Computed values

crystal  symmetry  case  method  remark  result
cubic GeS  Fm$\bar{3}$m, #225  -  at 0 K, the Pockels tensor  -  largest component of the clamped Pockels tensor 0.00 pm/V; clamped n³r/ε in the optimal direction (ε parallel to the applied field) 0.00 pm/V; maximum n³r (clamped) 0.00 pm/V
Ru$_2$CoB (101)  Pnma, #62  -  r2SCAN  -  surface energy σ 2.56 J m⁻²
La$_{16}$As$_2$O$_{16}$Te$_3$Se$_2$  C2/m, #12  -  r²SCAN+rVV10  -  shear modulus μ 30 GPa; Young's modulus 78 GPa
Tm$_3$S$_4$  Pmmm, #47  -  r²SCAN+rVV10  -  formation energy -2.36 eV atom⁻¹
W$_4$Nb$_3$ZrMgLi$_3$O$_{24}$  P2, #3  -  r2SCAN  -  D$_{calc}$ 6.15 g/cc; formation energy with respect to competing phases 23 meV atom⁻¹; cohesive energy of the solid 6.32 eV atom⁻¹
Zr3TiO4S4  P4mm  -  HSE06  -  calculated minimum direct band gap 1.45 eV; D$_{calc}$ 5.43 g/cc; formation energy with respect to competing phases 116 meV atom⁻¹
TaDy$_2$LiO$_6$  P2$_1$/c, #14  -  r²SCAN+rVV10  -  compression modulus 124 GPa
1T-ZrTe$_2$ (0001)  -  -  r2SCAN  -  surface energy σ 0.05 J m⁻²
Mo$_2$Ta  I4/mmm, #139  -  r2SCAN  -  formation energy -0.19 eV atom⁻¹
Ge$_3$SiO$_4$Se$_4$  P$\bar{4}$, #81  -  Meep, on r²SCAN with the gap of HSE06  -  WGP extinction ratio at 193 nm 36.5 dB; wire grid polarizer transmission (193 nm) 25 %
V$_2$Ta$_2$Mg$_2$O$_9$  P$\bar{3}$c1, #165  temperature: 300  Boltzmann equation in r²SCAN  without scattering by spins  Tr(κ$_L$)/3 (r2SCAN, T = 300 K) 9.1 W/m-K; r2SCAN BTE phonon thermal conductivity κ$_{ph}$ in the direction of poorest heat conduction at 300 K 8.91 W/m-K; κ$_{ph}$ anisotropy ratio (max/min, 300 K, r2SCAN-BTE) 1.02
NbTiCsO$_5$  Pnma, #62  temperature: 300  HSE06+D3  -  κ$_L$ along the highest-κ$_L$ direction (BTE, HSE06, 300 K) 5.40 W/m-K; orientation-averaged phonon thermal conductivity at 300 K excluding phonon-isotope scattering (BTE with the HSE06 hybrid functional) 2.89 W/m-K; τ$_{4ph}$⁻¹/τ$_{tot}$⁻¹ for heat-carrying phonons at T = 300 K (HSE06, Boltzmann equation) 6.5 %; phonon MFP at 50% of cumulative κ$_L$ at 300 K from the HSE06 Boltzmann transport equation 9.2 nm; lattice thermal conductivity κ$_a$ at 300 K (Boltzmann transport, HSE06 hybrid functional) 2.11 W/m-K; κ$_{ph}$,b (300 K, HSE06 BTE) 5.40 W/m-K
Li3Nb7Pd2  P4/mmm  spin-orbit: if heavy  r²SCAN with the coupling to phonons  -  electronic heat capacity coefficient calculated with r2SCAN, after any correction for spin-orbit interaction 41.32 mJ/(mol K²)
Na4CaFe3P4O16  Pm  -  a learned potential, harmonic, on a structure that the potential relaxed and DFT didn't  -  wavenumber of the lowest-lying q = 0 optical phonon computed with an ML potential (negative for an unstable mode) 43 cm⁻¹; highest Γ-point phonon frequency without LO-TO splitting (machine-learning potential) 1218 cm⁻¹; lowest cell-doubling zone-boundary phonon frequency (MLIP, imaginary modes shown as negative) 32 cm⁻¹; MLIP minimum phonon frequency ω$_{min}$ (negative if imaginary, otherwise 0) 0 cm⁻¹; maximum phonon frequency (machine-learning potential) 1233 cm⁻¹; average phonon frequency from a machine-learning interatomic potential 439 cm⁻¹
Al2TiO5  P-1  -  r2SCAN  -  volume per atom 9.3 Å3/atom
Ir$_2$SrO$_4$  Pnma, #62  -  r2SCAN  -  formation energy -1.38 eV atom⁻¹
Ca2VO4(O2)  P21/c  -  r²SCAN+U  -  calculated minimum direct band gap 1.25 eV
Ti$_5$HfN$_4$  C2/m, #12  -  r2SCAN  -  shear modulus μ 126 GPa; Young's modulus 315 GPa
RbGdTi2O6  Cmc21  -  r2SCAN  -  formation energy -3.23 eV atom⁻¹
CdAgCsTe$_2$ (010)  Pnma, #62  -  r²SCAN+rVV10  -  surface energy σ 0.38 J m⁻²
PtCa$_3$P$_2$  Pnma, #62  -  r2SCAN  -  net magnetization 0.00 μ_B/atom
Sn$_2$ZrSe$_4$  C2/m, #12  -  r²SCAN+rVV10  -  volume per atom 30.8 Å3/atom
ZnAl4  R-3m  -  r2SCAN  -  net magnetization 0.00 μ_B/atom
GaInTe$_3$Se$_2$  Cm, #8  -  r2SCAN  -  shear modulus μ 10 GPa; Young's modulus 24 GPa